Computed values

Task: estimate the HSE06 result for oxygen-site fluorine (F_O) in rhombohedral lanthanum aluminate (R-3c, no. 167) (remark: this charge state isn't settled).
Answer: nearest-neighbour F–Al distance, charge state +1 2.02 angstrom and off-center distance of the F dopant, charge state +1 0.01 angstrom